Calculated properties

Task: estimate the HSE06 on r2SCAN geometries result for an In atom (bonded to 5 O and 1 H; to 5 O without the defect; 2.04 Å from the defect) at interstitial H (charge -1; as H on metal; nearest metals In at 1.9 Å, In at 2.0 Å, Ga at 2.8 Å, Ga at 3.2 Å and In at 3.4 Å) in amorphous In-Ga oxide (In:Ga = 3:1) (remark: such values missed their lab check, which had only other elements; a learned potential made the glass; usually not the lowest form at this charge).
Answer: quadrupole coupling C_Q of ¹¹⁵In -174 MHz

Task: estimate the DD-r2SCAN result for a gallium vacancy (V$_\text{Ga}$) in wurtzite GaN [No. 186] (spin magnetic moments of 2 and 1 μB in charge states -1 and -2, respectively) (remark: such values missed their lab check).
Answer: vertical emission energy if radiative (electron capture at charge -1) 0.93 eV, vertical photoionization energy (electron release from charge -2) 2.15 eV, vertical emission energy if radiative (hole capture at charge -2) 1.54 eV and vertical photoionization energy (hole release from charge -1) 2.76 eV

Task: estimate the RPBE//r2SCAN+rVV10 result for the reaction HF(g) → HF(surface, split or whole) on hydroxylated rutile SnO2(110), with 4.7 terminal OH and 4.7 bridging OH per nm², after adsorbing 6.2 HF per nm² (surface unit cell of 1.29 nm²) (remark: not checked against measurements; sensitive to the slab's thickness).
Answer: mean reaction energy (from zero up to this coverage) -0.67 eV and mean reaction energy (from 4.7 per nm² up to this coverage) -0.36 eV

Q: What does ωB97M-V//r2SCAN+rVV10 give for acetylacetone (enol) adsorbed on Si(111), with one Cl on each top Si atom (adsorbed as the whole molecule, 0.87 per square nanometre) (remark: not checked against measurements)?
A: The adsorption energy (negative if bound) is -0.45 eV.

Task: estimate the B2GP-PLYP-D3(BJ)//ωB97X-D3(BJ) result for the gas-phase dissociative ionization e⁻ + CuFCl → CuF⁺ + Cl + 2 e⁻ (remark: not checked against measurements).
Answer: thermochemical threshold energy at 0 K 13.32 eV

Task: estimate the r2SCAN+rVV10 result for polar orthorhombic ZrO$_2$ with Ge substituting for 6.25% of the cations (Zr$_{30}$Ge$_2$O$_{64}$ SQS (one configuration), (111) film strained biaxially by +2%, collective polarization reversal, anions crossing the cation planes, Pbcm-mediated) (remark: not checked against measurements; the polar phase is strongly distorted).
Answer: switching barrier 185.0 meV per formula unit, energy of the reversed state relative to the start, with the dopants left in place 9.1 meV per formula unit, spontaneous polarization (half the charge switched along c) 83.3 μC/cm² and spontaneous polarization (normal to the film) 47.5 μC/cm²

Q: What does HSE06 hybrid DFT give for a V_Ga + 2H complex near the amorphous Al$_2$O$_3$/amorphous InGa$_3$Zn$_2$O$_8$ interface (within non-crystalline InGa$_3$Zn$_2$O$_8$, 2.2 Å from interface no. 1) (remark: one site in one model; includes a wider rearrangement of the stack; not checked against measurements)?
A: The binding energy (positive if bound) relative to 2 free H atoms (charge +2 before and after) is 9.52 eV, the binding energy (positive if bound) relative to 2 free H atoms (charge +1 before and after) is 8.96 eV, the binding energy (positive if bound) relative to 2 free H atoms (charge 0 before and after) is 7.52 eV, the binding energy (positive if bound) relative to 2 free H atoms (charge -1 before and after) is 8.73 eV and the binding energy (positive if bound) relative to 2 free H atoms (Fermi level at mid-gap of amorphous InGa3Zn2O8) is 8.67 eV.

Task: estimate the PBE0-D3(BJ)//ωB97X-D3(BJ) result for the gas-phase dissociative electron attachment e⁻ + GaCpMe2 → GaMe2⁻ + Cp (remark: not checked against measurements).
Answer: thermochemical threshold energy at 0 K 2.01 eV

Q: What does ωB97M-V//ωB97X-D3(BJ) give for the dissociation of W(PF$_3$)⁻ into W⁻ and PF$_3$ in the gas phase (remark: not checked against measurements; includes a large, rough spin-orbit shift; a ground state's spin is unsure)?
A: The dissociation energy at 0 K is 1.30 eV.

Task: estimate the ωB97M-V//ωB97X-D3(BJ) result for dissociative electron ionisation of an isolated IrH(PF$_3$) molecule into IrH⁺, neutral PF$_3$ and 2 outgoing electrons (remark: not checked against measurements; includes a large, rough spin-orbit shift).
Answer: thermochemical threshold energy at 0 K 10.84 eV

Q: What does ωB97M(2)//PBE0-D3(BJ) give for the gas-phase reaction GaH2(tBu) → GaH3 + Me2C=CH2 (remark: the same calculation in ωB97M-V missed its lab check)?
A: The activation enthalpy at 298 K (one step) is 137.7 kJ/mol.

Q: What does DFT-LDA give for 5L-MoS$_2$ in the AbA BcB AbA BaB AcA configuration (site letters run upward through the stack, cations lowercase and anions uppercase) (remark: not checked against measurements)?
A: The valence band maximum relative to the vacuum above is -5.475 eV and the conduction band minimum relative to the vacuum above is -4.675 eV.

Task: estimate the a collision-limit estimate on PBE0-D3(BJ) with Lindemann falloff result for the gas-phase reaction BH2N(C(CH3)(NCH3))(CH3) → BHN(C(CH3)(NCH3))(CH3) + H (remark: not checked against measurements).
Answer: log10 of an upper bound on the rate constant in s⁻¹ (300 °C, in 100 Pa of N2) -14.5

Task: estimate the r2SCAN meta-GGA result for an O atom (of a hydroxyl; neighbours Ga at 1.86 Å (which has 4 O), Zn at 2.02 Å (5 O); H at 0.969 Å; 0.97 Å from the defect) at interstitial H (charge +1; as a hydroxyl; nearest metals Ga at 2.3 Å, Zn at 2.5 Å, Ga at 2.5 Å, Ga at 2.5 Å and Zn at 2.8 Å) in amorphous In-Ga-Zn oxide (In:Ga:Zn = 1:4:1) (remark: such values missed their lab check; a learned potential made the glass).
Answer: quadrupole coupling C_Q of ¹⁷O 7.33 MHz and field-gradient asymmetry η 0.78

Q: What does r2SCAN+rVV10 give for polar o-ZrO$_2$ with 3.12% of the cations replaced by Sr and 1.56% of the O sites left vacant as compensation (in-plane lattice fixed to the polar phase's (001) plane at 0% biaxial strain, most stable orientation of this phase, one Zr$_{31}$SrO$_{63}$ special quasirandom structure) (remark: not checked against measurements)?
A: The shortest edge of the pseudocubic cell is 5.066 Å, the middle edge of the pseudocubic cell is 5.106 Å and the longest edge of the pseudocubic cell is 5.281 Å.

Q: What does r2SCAN-D4//ωB97X-D3(BJ) give for dissociative electron ionisation of an isolated B(CF$_3$)Cl$_2$ molecule into BCl$_2$⁺, neutral CF$_3$ and 2 outgoing electrons (remark: not checked against measurements)?
A: The thermochemical threshold energy at 0 K is 11.41 eV.

Q: What does ωB97M-V//ωB97X-D3(BJ) give for the reaction of TaBr$_5$ with SiH$_2$Cl$_2$ to form Ta(SiHCl$_2$)Br$_4$ and HBr in the gas phase (remark: not checked against measurements)?
A: The reaction enthalpy at 298 K is 101.6 kJ/mol, the Gibbs energy of reaction at 100 °C and 1 bar is 106.4 kJ/mol, the Gibbs energy of reaction at 200 °C and 1 bar is 108.1 kJ/mol, the Gibbs energy of reaction at 300 °C and 1 bar is 109.7 kJ/mol and the Gibbs energy of reaction at 400 °C and 1 bar is 111.2 kJ/mol.

Q: What does DFT (PBEsol) give for Si substituting for Ti at the coincidence interface of C54 TiSi2(001) with Ta-terminated WC-type TaN(0001) (1 antisite per 1.38 nm², 7:19 surface-cell coincidence, twist 4.2°, TaN strain -1.2% and -1.8%, axes set so that a < b < c) (remark: not checked against measurements; an idealized interface, with no sites tried inside the TaN)?
A: The segregation energy from a substitutional site in bulk TiSi2 (negative if bound) (most stable site) is -3.11 eV.

Q: What does scalar-relativistic LDA give for a pair of neutral Ca and Ta atoms in vacuum (lowest electronic state found, relative to the separated-atom limit) (remark: not checked against measurements; lacks spin-orbit coupling, which matters here)?
A: The interaction energy (1 Å apart) is 136.9 eV, the interaction energy (1.1 Å apart) is 87.30 eV, the interaction energy (1.2 Å apart) is 56.19 eV, the interaction energy (1.3 Å apart) is 36.17 eV, the interaction energy (1.4 Å apart) is 22.83 eV and the interaction energy (1.5 Å apart) is 14.10 eV.

Task: estimate the DFT (PBEsol) result for an isolated Cu adatom on 2 ML of pseudomorphic Ir on Rh(111) (remark: the same calculation in r2SCAN+rVV10 missed its lab check on metal adatoms; the added element's arrangement is assumed).
Answer: adsorption energy from the free atom (negative if bound) -3.625 eV

Task: estimate the HSE06 on r2SCAN geometries result for an O atom (bonded to 3 In and 1 Ga; 2.77 Å from the defect) at interstitial H (charge +1; as a hydroxyl; nearest metals Ga at 2.3 Å, Ga at 2.6 Å, In at 2.8 Å, In at 3.1 Å and In at 3.1 Å) in amorphous InGaZnO4 (cooled at 3 K/ps) (remark: such values missed their lab check; a learned potential made the glass).
Answer: quadrupole coupling C_Q of ¹⁷O -2.23 MHz

Q: What does ωB97M-V//ωB97X-D3(BJ) give for the gas-phase dissociative ionization e⁻ + AlH(OMe) → AlH⁺ + OCH3 + 2 e⁻ (remark: not checked against measurements)?
A: The thermochemical threshold energy at 0 K is 11.44 eV.

Task: estimate the HSE06 on r2SCAN geometries result for an O atom (bonded to 3 In and 1 Zn; 3.98 Å from the defect) at interstitial H (charge -1; as a hydroxyl; nearest metals Zn at 2.6 Å, In at 2.6 Å, In at 2.7 Å, Ga at 2.8 Å and Ga at 3.1 Å) in In-Ga-Zn oxide (amorphous, 4:2:3 metal atomic ratio) (remark: such values missed their lab check; a learned potential made the glass; it may ionize in a larger cell; metals trap two of the electrons, and in HSE06 such forms are almost never as stable as charge +1).
Answer: quadrupole coupling C_Q of ¹⁷O -1.87 MHz

Q: What does rev-vdW-DF2//r2SCAN+rVV10 give for the reaction WCl5 → WCl4* + Cl* (dissociative adsorption) on bare Ru(0001) (1.01 nm² cell) (remark: not checked against measurements; other bonds change too)?
A: The reaction energy (from the separated reactants to the product) is -5.40 eV.

Q: What does PBEsol (partly with r2SCAN force constants) + T-matrix and Boltzmann transport give for interstitial Li in zinc-blende GaAs [F-43m] (charge +1, no free-carrier scattering, 1e20 defects/cm³, 300 K, relaxation-time approximation) (remark: the same calculation in r2SCAN missed its lab check on dopants that give free carriers; the defect's scattering is probably a little low)?
A: The phonon frequency (below which 50% of the heat is carried) is 1.5 THz and the phonon mean free path (below which 50% of the heat is carried) is 260 nm.

Task: estimate the HSE06 on r2SCAN+rVV10 geometries result for La-substituted Al$_{0.75}$Sc$_{0.25}$N in the layered hexagonal phase, kept flat, with La at 8.33% cation-site occupancy (wz (0001) in-plane lattice, ε$_∥$ = -1%, 1 SQS, Al$_{32}$Sc$_{12}$La$_4$N$_{48}$) (remark: this method missed its lab check).
Answer: calculated band gap (counting any defect levels) 2.6 eV

Q: What does PBEsol on HSE06 geometries give for Cu on Zn's site next to a vacancy of Zn in wurtzite ZnO [P63mc] (charge 0, spin 3/2, about C1 symmetry, nucleus: Zn with 4 O at 1.94 to 2.01 Å, 4.57 Å from the atom with the most spin) (remark: another electronic state than HSE06's; sensitive to the k-mesh)?
A: The quadrupole coupling eQVzz/h of ⁶⁷Zn is 10.9 MHz and the net spin on the atom (in its Voronoi cell) is 0.010 electrons.

Q: What does RPBE give for Nb at the Σ9 (114)[1-10] symmetric tilt grain boundary in bcc Mo (one solute atom per 0.84 nm²) (remark: the same calculation in r2SCAN missed its lab check)?
A: The segregation energy from a substitutional site in bulk Mo (negative if bound) (most stable site) is -0.49 eV.

Q: What does scalar-relativistic r2SCAN give for an isolated pair of neutral Cu and Re atoms (lowest electronic state found, spin-unrestricted) (remark: spin-contaminated, so the true ground state's may differ)?
A: The net number of unpaired spins (0.6 Å apart) is 2.

Q: What does r2SCAN+rVV10 give for the reaction MoO2Br2 → MoO2Br* + Br* at a full inhibitor layer of acetylacetone (enol) (bound by Hacac → C5H7O2* + ½ H2; 3.4 per nm²) on TiN (100), bare (1.78 nm² surface unit cell) (remark: not checked against measurements; from a constrained structure, not a true saddle; its electronic state is in doubt)?
A: The transition-state energy (relative to the separated reactants) is -0.27 eV and the shift of the transition-state energy by the inhibitor (inhibited less uninhibited surface, each at its best site) is 3.93 eV.

Task: estimate the PBE0-D3(BJ)//ωB97X-D3(BJ) result for the gas-phase dissociative electron attachment e⁻ + AsMe2(iPr) → AsMe2⁻ + iPr (remark: not checked against measurements).
Answer: thermochemical threshold energy at 0 K 1.85 eV

Q: What does r2SCAN+rVV10 give for the reaction Si-CH3 + NH3 → Si-NH2 + CH4 of one molecule with one Si-CH3 bond in methylated silica glass (SiCOH) with equal numbers of methyl groups and Si atoms (simulation cell Si$_{22}$C$_{22}$O$_{33}$H$_{66}$) (one representative site, d(Si–C) = 1.84 Å, attacked Si bound to 3 O + 1 C, leaving C to 3 H + 1 Si, ∠Si–C–X = 109°, 111°, 113°) (remark: barely checked against measurements; the glass is a bond-switching model; probably about 0.2 eV too low, to judge by coupled cluster on molecules)?
A: The transition-state energy (relative to the free gas and the empty glass) is 2.25 eV.